{"formula": "Ir1 Mo4 Nb5", "sg": "P4/mmm", "xc": "r2SCAN", "bulk modulus [GPa]": 233}
{"formula": "La3Ge3Br2", "sg": "C2/m", "xc": "r2SCAN+rVV10", "states at the Fermi level per eV per atom of its element (La 5d)": 0.45, "states at the Fermi level per eV per atom of its element (La 4f)": 0.072, "states at the Fermi level per eV per atom of its element (Ge 4s)": 0.009, "states at the Fermi level per eV per atom of its element (Ge 4p)": 0.13, "states at the Fermi level per eV per atom of its element (Br 4p)": 0.021}